DFT results

Formula & Space group & Theory & Result \\
\hline
La/H/2-layer AlP/GaP(110) heterostructure & - & r²SCAN & electron Schottky barrier 1.04 eV \\
HfBr2F2 & P4/mmm & HSE06 & theoretical smallest direct gap 3.92 eV \\